DFT results

KPdP (space group #14) by r²SCAN+rVV10 => enthalpy of formation -0.6 eV atom⁻¹
CaRhF6 (space group R-3) by r²SCAN shifted to the HSE06 gap => n∞ 1.64, high-frequency dielectric constant 2.68, RI at 589 nm 1.75, long-wavelength refractive-index anisotropy 0.031, optical anisotropy Δn (589 nm) 0.088, energy at which direct absorption first reaches 1 per micrometre 2.36 eV
BaSnSi3O9 (space group #188) by GW (G0W0@r²SCAN) => calculated direct gap Eg^dir 7.37 eV, spectral weight of the quasiparticle peak at the VBM 0.80, quasi-particle pole strength at the conduction band bottom 0.86, calculated SOC-corrected band gap 7.14 eV, calculated lowest direct bandgap including spin-orbit interaction 7.37 eV
NaLa2RuO6 (space group #14) by hybrid DFT (HSE06) => calculated direct gap Eg^dir 2.82 eV